* Au3Pd/Ir(111) at 150 °C: PBE centre of gravity of the d band -3.63 eV, lowest second-layer exchange energy 0.82 eV, C–O stretch frequency of on-top CO 2071 cm^-1, thermal desorption temperature 295 K
* BaNH in Pnma: r2SCAN+rVV10 cell volume per atom 17.0 Å³/atom